Relaxed structures from a DFT study of these cases:
- C on Ga's site with added H near the interface of Al2O3 on GaN(0001)
- C on Ga's site near the interface of Al2O3 on GaN(0001)

They can include metastable forms and reference structures, such as a clean host or a free molecule. Learned potentials proposed many of the starting structures, and made any amorphous part.

A periodic cell (Al52CGa74H4N75O79, charge -3), relaxed in r2SCAN:
285
Lattice="11.4785 0 0 -0.4415 11.47 0 -0.3313 -0.3754 23.6772" pbc="T T T"
N 7.875 5.523 0.038
N 0.806 10.116 0.012
N 8.742 2.475 0.099
N 2.526 4.037 0.089
N 10.962 4.816 0.141
N 6.545 0.191 0.226
N 0.345 1.716 0.168
N 4.75 6.291 0.181
N 1.69 7.088 0.248
N 6.98 8.571 0.157
N 3.917 9.38 0.195
N 10.061 7.857 0.278
N 9.162 10.901 0.279
Ga 5.168 1.51 0.679
Ga 2.163 2.219 0.716
Ga 7.363 3.764 0.689
Ga 10.479 3.026 0.77
Ga 4.315 4.491 0.774
Ga 1.231 5.281 0.84
Ga 9.585 6.041 0.836
Ga 6.561 6.77 0.799
Ga 0.355 8.393 0.833
Ga 5.683 9.845 0.844
Ga 2.556 10.655 0.751
Ga 10.978 11.366 0.794
Ga 8.307 0.748 0.855
Ga 3.474 7.595 0.854
Ga 8.708 9.094 0.915
N 5.198 1.478 2.657
N 2.112 2.243 2.674
N 10.494 2.991 2.704
N 7.401 3.764 2.678
N 4.301 4.522 2.726
N 0.368 8.399 2.746
N 2.567 10.662 2.689
N 10.952 11.411 2.714
N 8.291 0.709 2.773
N 1.22 5.325 2.777
N 9.623 6.071 2.784
N 6.524 6.811 2.751
N 3.409 7.59 2.791
N 8.76 9.093 2.842
N 5.669 9.869 2.772
Ga 6.511 0.209 3.377
Ga 3.438 0.974 3.351
Ga 0.353 1.721 3.365
Ga 8.723 2.504 3.379
Ga 5.641 3.25 3.351
Ga 2.533 4.022 3.398
Ga 10.932 4.76 3.392
Ga 7.851 5.533 3.397
Ga 4.745 6.307 3.392
Ga 6.984 8.586 3.436
Ga 3.874 9.39 3.386
Ga 0.814 10.17 3.448
Ga 9.196 10.907 3.406
Ga 1.615 7.13 3.475
Ga 10.148 7.847 3.477
N 6.52 0.193 5.323
N 3.457 1.003 5.299
N 0.334 1.736 5.31
N 8.711 2.469 5.333
N 5.637 3.267 5.308
N 2.496 4.046 5.347
N 10.893 4.691 5.315
N 7.854 5.546 5.343
N 4.694 6.344 5.343
N 3.893 9.386 5.328
N 0.839 10.264 5.298
N 9.193 10.899 5.346
N 1.459 7.172 5.45
N 7.044 8.592 5.375
N 10.305 7.802 5.463
Ga -0.048 -0.085 5.946
Ga 4.277 4.53 5.94
Ga 2.534 10.666 5.93
Ga 8.288 0.677 5.97
Ga 5.197 1.477 5.955
Ga 2.094 2.233 5.957
Ga 10.483 2.944 5.98
Ga 7.402 3.761 5.968
Ga 9.68 6.017 6.021
Ga 6.513 6.813 5.965
Ga 3.321 7.642 5.971
Ga 8.872 9.095 5.997
Ga 5.664 9.872 5.966
Ga 1.09 5.328 6.052
C 0.126 7.42 6.289
N 0.293 8.125 7.635
N -0.098 -0.116 7.915
N 8.274 0.648 7.93
N 5.166 1.439 7.91
N 2.086 2.172 7.931
N 10.493 2.922 7.949
N 7.388 3.716 7.928
N 4.302 4.498 7.892
N 6.514 6.806 7.914
N 3.387 7.563 7.915
N 8.772 9.063 7.941
N 5.629 9.871 7.92
N 2.54 10.609 7.894
N 1.205 5.19 8.011
N 9.556 5.96 7.962
Ga 0.764 9.993 8.388
Ga 5.612 3.215 8.524
Ga 2.564 3.94 8.546
Ga 4.737 6.295 8.486
Ga 1.64 7 8.55
Ga 6.974 8.605 8.514
Ga 3.851 9.35 8.529
Ga 6.494 0.193 8.574
Ga 3.407 0.901 8.563
Ga 0.336 1.636 8.601
Ga 8.719 2.429 8.552
Ga 10.883 4.709 8.603
Ga 7.8 5.504 8.576
Ga 10.056 7.726 8.555
Ga 9.189 10.862 8.565
N 4.755 6.307 10.418
N 6.455 0.245 10.542
N 3.382 0.892 10.534
N 8.72 2.425 10.503
N 5.606 3.227 10.472
N 2.593 3.943 10.517
N 7.784 5.512 10.55
N 1.673 6.999 10.547
N 10.059 7.725 10.521
N 6.97 8.653 10.457
N 3.843 9.35 10.477
N 0.776 9.953 10.459
N 9.193 10.864 10.517
N 0.322 1.595 10.606
N 10.857 4.708 10.587
Ga 1.209 5.182 10.999
Ga 10.465 2.889 11.145
Ga 7.375 3.694 11.059
Ga 4.355 4.549 11.076
Ga 6.482 6.858 11.066
Ga 3.459 7.57 11.082
Ga 8.763 9.084 11.066
Ga 5.607 9.91 11.071
Ga 2.495 10.568 11.147
Ga 8.265 0.639 11.187
Ga 5.091 1.508 11.203
Ga 2.091 2.175 11.153
Ga 0.325 8.211 11.226
Ga -0.511 11.216 11.225
Ga 9.519 5.994 11.272
H 8.3 0.567 12.723
O 1.13 4.981 12.85
O 6.539 7.383 12.838
O 7.302 3.33 12.895
O 4.795 4.807 12.922
O 3.845 7.505 12.901
O 9.053 8.937 12.91
O 5.295 9.996 12.893
O 4.641 2.022 13.02
O 1.83 2.379 13
O -0.251 10.645 13.046
O 10.413 2.97 13.107
O 2.531 10.807 13.056
O 8.994 6.124 13.153
O 0.207 7.818 13.159
Al 8.101 7.662 13.641
Al 5.613 3.355 13.766
Al 0.567 3.51 13.771
Al 5.258 8.386 13.803
Al 8.747 2.903 13.885
Al 4.012 6.065 13.927
Al 0.834 6.346 13.922
Al 10.556 9.16 14.039
Al 4.114 10.893 13.965
Al 1.113 11.099 14.239
Al 3.003 2.345 14.355
O 8.668 1.337 14.758
O -0.294 5.249 14.845
O 2.411 6.198 14.778
Al 9.339 5.747 14.914
O 6.955 8.62 14.852
O 5.571 0.461 14.988
O 4.14 3.639 14.999
O 4.223 9.418 14.991
O 0.44 0.76 15.123
O 5.063 6.865 15.074
O 9.652 7.633 15.111
O 3.122 0.707 15.166
O 6.648 2.978 15.249
O 8.968 4.025 15.184
O 0.719 9.614 15.219
O 9.446 10.242 15.19
Al 10.168 0.495 15.337
O 1.444 3.099 15.313
Al 7.042 1.173 15.584
O 7.514 5.942 15.666
Al 7.97 9.634 15.923
Al 6.492 7.323 16.123
Al 7.464 4.222 16.301
Al 4.525 0.841 16.489
Al 2.406 6.489 16.522
Al 0.684 1.966 16.575
Al -0.173 5.073 16.637
O 7.273 11.087 16.55
Al 4.346 3.969 16.726
Al 4.062 9.158 16.68
O 10.373 1.431 16.807
O 2.577 8.214 16.86
Al 0.977 9.122 16.883
O 9.716 5.838 16.96
O 0.742 6.483 16.96
Al 9.624 7.624 17.021
O 7.972 8.28 17.079
O 6.168 1.428 17.204
O 3.843 2.366 17.282
O 5.928 4.522 17.383
O 3.239 5.222 17.419
O 5.333 8.064 17.353
O 10.771 8.922 17.433
O -0.004 3.541 17.473
O 3.992 10.761 17.46
O 8.527 3.815 17.771
Al 9.621 2.468 17.986
Al 7.181 0.366 18.07
O 1.529 1.376 18.071
O 1.566 9.872 18.463
O 8.533 1.202 18.72
Al 9.067 5.366 18.691
Al 3.331 2.337 18.974
O 9.706 7.245 18.997
Al 5.082 7.691 19.07
Al 10.272 9.31 19.124
Al 1.542 -0.006 19.192
Al 5.903 4.655 19.212
O 2.143 3.684 19.32
O 8.681 10.136 19.329
O 5.925 10.814 19.252
O -0.623 11.029 19.306
Al 0.326 3.492 19.376
O 10.733 4.982 19.394
Al 2.945 5.327 19.378
O 4.659 6.027 19.411
O 3.758 8.832 19.403
Al 4.107 10.673 19.363
O 10.596 2.206 19.486
O 1.7 6.654 19.472
O 3.412 0.622 19.589
Al 1.958 8.462 19.644
Al 9.876 0.519 19.672
O 4.813 3.293 19.673
O 7.55 5.222 19.7
Al -0.178 6.678 19.8
O 6.51 8.107 19.933
Al 7.124 9.697 19.868
O 0.133 8.51 20.062
O 1.595 -0.261 21.115
O 6.743 2.123 21.318
O 0.546 3.665 21.297
O 3.065 5.14 21.297
O 3.986 10.636 21.316
O 9.318 0.643 21.394
O 3.399 2.308 21.536
O 5.816 4.802 21.521
O 10.784 6.326 21.533
O 2.057 8.676 21.458
Al 5.247 2.965 21.576
O 8.982 3.878 21.574
O 7.252 9.773 21.631
Al 3.171 0.479 21.684
Al 7.616 5.153 21.671
O 8.032 6.942 21.715
O 4.837 7.66 21.734
O 10.031 9.281 21.705
Al 0.49 9.616 21.765
Al 8.352 2.154 21.9
Al 2.237 3.664 21.892
Al 6.642 8.085 21.908
Al 10.621 4.539 21.952
Al 4.483 5.915 22.006
Al 3.674 9.023 22.029
Al 9.641 7.543 22.138
Al 8.773 10.495 22.148
H 0.002 1.323 22.824
H 6.247 -0.22 22.882
H 1.367 6.728 22.905
N 3.101 0.537 23.637
N 5.265 2.895 23.634

A periodic cell (Al52CGa74H4N75O79, charge -2, net moment 1 μB), relaxed in r2SCAN:
285
Lattice="11.4785 0 0 -0.4415 11.47 0 -0.3313 -0.3754 23.6772" pbc="T T T"
N 7.874 5.521 0.046
N 0.805 10.113 0.017
N 8.744 2.472 0.104
N 2.524 4.035 0.091
N 10.961 4.814 0.148
N 6.544 0.186 0.226
N 0.341 1.716 0.172
N 4.747 6.289 0.182
N 6.98 8.569 0.16
N 3.916 9.376 0.195
N 1.686 7.084 0.258
N 10.06 7.853 0.288
N 9.16 10.897 0.282
Ga 5.168 1.505 0.674
Ga 2.162 2.214 0.707
Ga 7.362 3.759 0.683
Ga 2.556 10.652 0.745
Ga 10.478 3.027 0.776
Ga 4.317 4.488 0.765
Ga 1.23 5.277 0.842
Ga 9.584 6.038 0.839
Ga 6.558 6.769 0.793
Ga 0.353 8.392 0.837
Ga 5.681 9.842 0.841
Ga 10.975 11.364 0.79
Ga 8.306 0.745 0.853
Ga 3.472 7.592 0.853
Ga 8.706 9.091 0.916
N 5.2 1.471 2.655
N 2.113 2.234 2.668
N 10.496 2.997 2.717
N 7.401 3.757 2.675
N 4.307 4.515 2.72
N 6.518 6.808 2.749
N 2.567 10.658 2.685
N 10.951 11.412 2.712
N 8.292 0.705 2.775
N 1.221 5.319 2.791
N 9.622 6.067 2.799
N 3.399 7.584 2.8
N 0.366 8.396 2.76
N 5.667 9.864 2.773
N 8.762 9.087 2.851
Ga 3.442 0.967 3.344
Ga 5.643 3.241 3.342
Ga 6.512 0.203 3.374
Ga 0.354 1.72 3.363
Ga 8.724 2.499 3.377
Ga 2.545 4.007 3.372
Ga 10.932 4.761 3.407
Ga 7.839 5.526 3.378
Ga 4.74 6.3 3.385
Ga 6.981 8.581 3.431
Ga 3.872 9.386 3.381
Ga 0.816 10.179 3.438
Ga 9.198 10.905 3.403
Ga 1.608 7.121 3.473
Ga 10.146 7.842 3.47
N 6.522 0.184 5.322
N 3.463 0.991 5.295
N 0.335 1.74 5.311
N 8.719 2.468 5.333
N 5.642 3.255 5.301
N 2.528 4.016 5.325
N 7.831 5.539 5.329
N 4.679 6.334 5.338
N 3.88 9.371 5.327
N 0.839 10.273 5.29
N 9.2 10.886 5.346
N 10.909 4.724 5.353
N 7.044 8.582 5.373
N 1.357 7.147 5.514
N 10.363 7.768 5.511
Ga 4.3 4.518 5.941
Ga 2.535 10.663 5.935
Ga -0.049 -0.08 5.951
Ga 8.291 0.671 5.971
Ga 5.201 1.467 5.956
Ga 2.101 2.205 5.96
Ga 10.485 2.946 5.991
Ga 7.398 3.744 5.969
Ga 1.171 5.225 6.018
Ga 9.605 5.984 6.001
Ga 6.496 6.813 5.966
Ga 3.32 7.632 5.976
Ga 8.857 9.096 6.004
Ga 5.658 9.866 5.966
C 0.213 7.829 6.158
N 0.29 8.136 7.595
N -0.096 -0.117 7.918
N 8.275 0.647 7.928
N 5.167 1.439 7.907
N 2.086 2.174 7.929
N 7.391 3.718 7.924
N 4.299 4.497 7.888
N 9.571 5.965 7.939
N 6.515 6.803 7.911
N 3.388 7.562 7.91
N 8.767 9.067 7.939
N 5.626 9.869 7.917
N 2.536 10.609 7.895
N 10.493 2.92 7.953
N 1.191 5.201 7.975
Ga 0.77 10.017 8.433
Ga 5.613 3.215 8.527
Ga 2.56 3.943 8.546
Ga 4.739 6.291 8.49
Ga 1.643 7.002 8.53
Ga 10.048 7.733 8.544
Ga 6.968 8.604 8.518
Ga 3.85 9.352 8.533
Ga 6.495 0.192 8.575
Ga 3.41 0.905 8.569
Ga 0.337 1.636 8.61
Ga 8.718 2.427 8.556
Ga 10.881 4.704 8.604
Ga 7.805 5.504 8.575
Ga 9.188 10.866 8.572
N 4.756 6.308 10.416
N 6.457 0.246 10.539
N 3.382 0.897 10.535
N 8.721 2.427 10.502
N 5.607 3.23 10.467
N 2.589 3.95 10.509
N 7.789 5.515 10.541
N 1.67 7.004 10.524
N 10.063 7.728 10.505
N 6.971 8.653 10.455
N 3.843 9.352 10.476
N 0.776 9.958 10.47
N 9.195 10.866 10.519
N 0.323 1.598 10.61
N 10.857 4.711 10.58
Ga 1.208 5.189 10.997
Ga 10.465 2.892 11.149
Ga 7.377 3.697 11.06
Ga 4.355 4.549 11.078
Ga 6.484 6.858 11.068
Ga 3.459 7.571 11.078
Ga 8.765 9.086 11.066
Ga 5.609 9.911 11.072
Ga 8.264 0.642 11.19
Ga 5.095 1.51 11.205
Ga 2.093 2.181 11.162
Ga 0.325 8.211 11.226
Ga 2.501 10.573 11.159
Ga -0.513 11.223 11.24
Ga 9.521 5.998 11.271
H 8.303 0.571 12.725
O 1.127 4.994 12.843
O 6.544 7.383 12.837
O 7.304 3.336 12.892
O 4.791 4.803 12.919
O 3.847 7.505 12.894
O 9.06 8.934 12.905
O 5.296 9.998 12.891
O 4.655 2.012 13.01
O 1.83 2.398 13.003
O 10.411 2.977 13.102
O 9.002 6.124 13.146
O -0.249 10.652 13.051
O 2.533 10.81 13.059
O 0.211 7.821 13.151
Al 8.106 7.662 13.644
Al 5.611 3.348 13.765
Al 0.559 3.53 13.777
Al 5.261 8.388 13.804
Al 8.744 2.903 13.887
Al 4.015 6.066 13.924
Al 0.838 6.353 13.924
Al 10.558 9.164 14.043
Al 4.118 10.898 13.965
Al 1.117 11.101 14.252
Al 2.981 2.352 14.377
O 8.669 1.336 14.758
O -0.287 5.24 14.84
O 2.416 6.197 14.774
O 6.957 8.622 14.849
Al 9.341 5.744 14.912
O 5.57 0.465 14.991
O 4.139 3.634 14.997
O 4.226 9.421 14.989
O 0.441 0.758 15.136
O 5.066 6.866 15.069
O 9.654 7.63 15.105
O 3.116 0.708 15.167
O 6.652 2.979 15.245
O 8.972 4.025 15.184
O 0.717 9.607 15.217
O 9.445 10.242 15.19
Al 10.168 0.495 15.345
O 1.438 3.101 15.316
Al 7.043 1.174 15.586
O 7.518 5.944 15.658
Al 7.968 9.637 15.925
Al 6.494 7.324 16.121
Al 7.465 4.224 16.298
Al 4.526 0.842 16.491
Al 2.412 6.491 16.518
Al 0.68 1.97 16.585
Al -0.167 5.076 16.637
O 7.274 11.089 16.554
Al 4.346 3.969 16.724
Al 4.066 9.16 16.679
O 10.37 1.437 16.812
O 0.742 6.497 16.94
O 2.583 8.215 16.858
Al 0.977 9.11 16.882
O 9.72 5.837 16.958
Al 9.625 7.623 17.02
O 7.973 8.278 17.077
O 6.169 1.432 17.205
O 3.84 2.366 17.279
O 5.928 4.526 17.378
O 3.235 5.221 17.418
O 5.334 8.063 17.352
O 10.769 8.921 17.432
O 0.004 3.548 17.478
O 3.992 10.762 17.462
O 8.525 3.818 17.771
Al 9.611 2.468 17.994
Al 7.177 0.368 18.073
O 1.533 1.383 18.083
O 1.564 9.868 18.463
O 8.529 1.201 18.728
Al 9.066 5.368 18.693
Al 3.319 2.332 18.967
O 9.704 7.241 18.998
Al 5.082 7.69 19.069
Al 10.273 9.312 19.12
Al 1.541 -0.01 19.194
Al 5.901 4.653 19.206
O 2.141 3.685 19.33
O 8.683 10.135 19.339
O 5.924 10.812 19.254
O -0.623 11.03 19.305
Al 0.323 3.492 19.378
O 10.73 4.981 19.404
Al 2.942 5.327 19.378
O 4.658 6.025 19.413
O 3.758 8.83 19.409
Al 4.107 10.67 19.365
O 10.592 2.208 19.489
O 1.694 6.653 19.468
O 3.411 0.62 19.595
Al 1.956 8.46 19.645
Al 9.875 0.518 19.675
O 4.811 3.291 19.672
O 7.547 5.219 19.703
Al -0.183 6.678 19.805
O 6.509 8.104 19.936
Al 7.123 9.695 19.869
O 0.128 8.512 20.067
O 1.592 -0.265 21.119
O 6.743 2.12 21.325
O 0.543 3.66 21.305
O 3.06 5.144 21.3
O 3.987 10.634 21.319
O 9.322 0.642 21.401
O 3.4 2.308 21.543
O 5.814 4.799 21.529
O 10.785 6.326 21.543
O 2.054 8.671 21.462
Al 5.245 2.962 21.568
O 8.98 3.876 21.581
O 7.25 9.771 21.634
Al 3.171 0.477 21.678
Al 7.614 5.15 21.666
O 8.031 6.938 21.722
O 4.838 7.659 21.74
O 10.03 9.277 21.718
Al 0.488 9.611 21.763
Al 8.353 2.151 21.901
Al 2.237 3.664 21.888
Al 6.641 8.083 21.905
Al 10.619 4.538 21.953
Al 4.482 5.914 22.003
Al 3.674 9.02 22.026
Al 9.64 7.54 22.144
Al 8.772 10.491 22.147
H -0.008 1.326 22.827
H 6.247 -0.226 22.883
H 1.36 6.724 22.915
N 3.1 0.534 23.636
N 5.265 2.89 23.636

A periodic cell (Al52CGa74H4N75O79, charge +1), relaxed in r2SCAN:
285
Lattice="11.4785 0 0 -0.4415 11.47 0 -0.3313 -0.3754 23.6772" pbc="T T T"
N 3.404 0.881 0.001
N 7.843 5.495 0.046
N 8.732 2.456 0.121
N 2.504 4.01 0.109
N 10.948 4.782 0.149
N 0.782 10.082 0.051
N 6.529 0.173 0.24
N 0.327 1.671 0.231
N 4.724 6.268 0.193
N 6.948 8.552 0.156
N 3.884 9.363 0.216
N 1.668 7.061 0.269
N 10.024 7.824 0.287
N 9.155 10.888 0.302
Ga 5.146 1.483 0.679
Ga 2.146 2.197 0.722
Ga 7.34 3.734 0.676
Ga 10.466 3.002 0.782
Ga 4.297 4.466 0.764
Ga 1.21 5.254 0.836
Ga 9.556 5.998 0.808
Ga 6.539 6.748 0.776
Ga 3.457 7.573 0.844
Ga 0.313 8.349 0.819
Ga 5.66 9.828 0.827
Ga 2.521 10.622 0.767
Ga 10.964 11.316 0.833
Ga 8.293 0.73 0.854
Ga 8.67 9.077 0.886
N 5.164 1.434 2.677
N 2.096 2.214 2.702
N 10.503 2.956 2.74
N 7.378 3.717 2.681
N 4.285 4.491 2.732
N 6.502 6.785 2.74
N 8.284 0.687 2.784
N 1.213 5.309 2.808
N 9.588 5.999 2.753
N 3.391 7.57 2.805
N 0.302 8.316 2.751
N 8.704 9.085 2.804
N 5.638 9.857 2.765
N 2.502 10.608 2.762
N 10.969 11.331 2.804
Ga 3.411 0.936 3.349
Ga 5.622 3.212 3.335
Ga 6.501 0.187 3.366
Ga 0.348 1.675 3.378
Ga 8.716 2.481 3.371
Ga 2.527 3.995 3.381
Ga 10.917 4.745 3.391
Ga 7.816 5.49 3.358
Ga 4.737 6.274 3.359
Ga 1.608 7.112 3.431
Ga 10.022 7.785 3.432
Ga 6.944 8.564 3.404
Ga 3.872 9.366 3.375
Ga 0.777 10.021 3.442
Ga 9.163 10.866 3.4
N 6.52 0.191 5.318
N 3.386 0.926 5.316
N 0.356 1.609 5.34
N 8.739 2.463 5.329
N 5.614 3.223 5.3
N 2.491 4.05 5.346
N 10.931 4.732 5.344
N 7.814 5.498 5.31
N 4.705 6.304 5.318
N 10.039 7.78 5.331
N 6.954 8.585 5.345
N 3.89 9.378 5.329
N 9.188 10.858 5.347
N 1.472 7.354 5.51
N 0.788 9.735 5.515
Ga 4.295 4.506 5.937
Ga 9.598 6.04 5.931
Ga 6.521 6.795 5.94
Ga 8.773 9.046 5.94
Ga 8.296 0.675 5.961
Ga 5.18 1.445 5.953
Ga 2.083 2.22 5.988
Ga 10.51 2.932 5.981
Ga 7.395 3.727 5.952
Ga 1.15 5.319 6.026
Ga 3.467 7.626 5.982
Ga 5.668 9.881 5.963
Ga 2.598 10.62 6.009
Ga 10.929 11.296 6.029
C 0.742 8.433 6.127
N 0.498 8.358 7.545
N 8.308 0.669 7.911
N 5.188 1.454 7.896
N 2.104 2.209 7.94
N 10.531 2.945 7.938
N 7.426 3.739 7.901
N 4.322 4.515 7.874
N 9.627 6.013 7.889
N 6.557 6.815 7.884
N 3.466 7.586 7.904
N 8.792 9.098 7.899
N 5.659 9.888 7.906
N 2.572 10.644 7.929
N -0.06 -0.102 7.954
N 1.219 5.27 7.964
Ga 8.746 2.451 8.545
Ga 5.648 3.238 8.509
Ga 2.585 3.984 8.548
Ga 7.856 5.528 8.547
Ga 4.797 6.295 8.494
Ga 1.72 7.052 8.517
Ga 10.073 7.784 8.466
Ga 7 8.614 8.506
Ga 6.529 0.21 8.562
Ga 3.443 0.955 8.594
Ga 0.36 1.674 8.635
Ga 10.903 4.741 8.58
Ga 3.904 9.376 8.557
Ga 0.826 10.107 8.556
Ga 9.198 10.881 8.577
N 5.644 3.259 10.431
N 4.795 6.323 10.408
N 10.122 7.765 10.435
N 7.01 8.668 10.433
N 6.504 0.255 10.504
N 3.412 0.932 10.537
N 8.754 2.455 10.478
N 2.612 3.984 10.499
N 10.889 4.743 10.542
N 7.832 5.541 10.505
N 1.704 7.047 10.489
N 3.877 9.381 10.479
N 0.817 10.003 10.51
N 9.231 10.891 10.511
N 0.361 1.634 10.62
Ga 7.408 3.726 11.05
Ga 1.234 5.228 10.985
Ga 8.804 9.105 11.049
Ga 10.488 2.928 11.147
Ga 4.39 4.56 11.074
Ga 6.526 6.873 11.065
Ga 3.503 7.592 11.072
Ga 5.659 9.928 11.07
Ga 8.297 0.672 11.182
Ga 5.163 1.524 11.174
Ga 2.136 2.22 11.205
Ga 9.557 6.032 11.242
Ga 0.357 8.24 11.229
Ga 2.553 10.613 11.191
Ga -0.494 11.266 11.273
H 8.341 0.603 12.713
O 1.118 5.048 12.815
O 6.585 7.397 12.821
O 4.797 1.938 12.944
O 7.327 3.37 12.868
O 4.784 4.785 12.911
O 3.874 7.512 12.873
O 9.104 8.942 12.873
O 5.335 10.011 12.875
O 1.848 2.47 13.034
O 10.41 3.013 13.074
O 9.051 6.142 13.1
O 0.242 7.852 13.12
O -0.223 10.695 13.056
O 2.558 10.831 13.066
Al 8.148 7.681 13.643
Al 5.613 3.312 13.746
Al 0.524 3.608 13.787
Al 5.295 8.399 13.803
Al 8.738 2.909 13.882
Al 4.035 6.075 13.909
Al 0.853 6.389 13.928
Al 4.16 10.92 13.94
Al 10.58 9.198 14.051
Al 1.14 11.129 14.293
Al 2.856 2.397 14.516
O 8.666 1.338 14.744
O -0.272 5.237 14.813
O 2.437 6.201 14.754
O 6.976 8.635 14.833
Al 9.351 5.744 14.892
O 5.554 0.476 15.01
O 4.128 3.598 14.986
O 5.088 6.878 15.046
O 4.248 9.436 14.966
O 9.66 7.63 15.076
O 3.069 0.729 15.186
O 0.43 0.775 15.165
O 6.664 2.985 15.221
O 8.987 4.03 15.171
O 0.71 9.609 15.211
O 9.443 10.25 15.18
O 1.371 3.14 15.349
Al 10.154 0.505 15.363
Al 7.04 1.183 15.592
O 7.533 5.952 15.629
Al 7.967 9.651 15.928
Al 6.509 7.331 16.114
Al 7.468 4.234 16.279
Al 4.519 0.844 16.498
Al 2.427 6.501 16.503
Al 0.632 1.983 16.629
Al -0.154 5.081 16.628
O 7.273 11.104 16.56
Al 4.342 3.968 16.717
Al 4.075 9.17 16.658
O 10.336 1.45 16.833
O 2.596 8.225 16.838
O 9.732 5.834 16.946
O 0.743 6.53 16.875
Al 0.973 9.085 16.879
Al 9.622 7.616 17.01
O 7.973 8.278 17.063
O 6.158 1.448 17.207
O 3.815 2.368 17.265
O 5.333 8.064 17.344
O 5.921 4.533 17.357
O 3.221 5.214 17.407
O 10.758 8.916 17.424
O 0.003 3.568 17.501
O 3.981 10.763 17.463
O 8.507 3.827 17.763
Al 9.56 2.462 18.023
Al 7.15 0.371 18.082
O 1.524 1.396 18.111
O 1.547 9.852 18.468
Al 9.053 5.367 18.693
O 8.496 1.195 18.762
Al 3.27 2.315 18.945
O 9.688 7.227 18.996
Al 5.063 7.684 19.059
Al 10.263 9.313 19.108
Al 1.528 -0.023 19.203
Al 5.879 4.639 19.186
O 5.903 10.808 19.262
O -0.636 11.03 19.305
Al 0.302 3.486 19.387
O 2.124 3.681 19.35
O 10.699 4.97 19.442
Al 2.92 5.322 19.379
O 4.638 6.016 19.418
O 3.739 8.82 19.429
O 8.674 10.126 19.366
Al 4.087 10.659 19.367
O 10.566 2.205 19.499
O 1.664 6.646 19.457
O 3.386 0.607 19.611
Al 9.86 0.511 19.688
O 4.788 3.276 19.668
O 7.522 5.201 19.705
Al 1.934 8.45 19.653
Al -0.207 6.672 19.82
O 6.48 8.106 19.949
Al 7.105 9.697 19.881
O 0.101 8.509 20.08
O 1.567 -0.281 21.146
O 0.525 3.632 21.322
O 3.03 5.138 21.316
O 3.964 10.623 21.345
O 9.319 0.635 21.423
O 6.72 2.098 21.358
Al 5.22 2.946 21.548
O 5.785 4.776 21.548
O 2.024 8.648 21.481
O 3.39 2.288 21.58
O 8.955 3.861 21.596
Al 7.585 5.129 21.647
O 10.772 6.318 21.564
Al 3.149 0.459 21.686
O 8.002 6.918 21.727
O 7.237 9.76 21.652
O 4.811 7.644 21.763
O 10.02 9.263 21.756
Al 0.461 9.591 21.768
Al 8.338 2.137 21.906
Al 2.219 3.646 21.886
Al 10.6 4.521 21.937
Al 6.615 8.07 21.891
Al 4.459 5.899 22.001
Al 3.645 9.004 22.029
Al 9.61 7.524 22.138
Al 8.762 10.481 22.155
H 6.232 -0.227 22.895
H -0.027 1.257 22.887
H 1.346 6.699 22.925
N 5.243 2.864 23.666
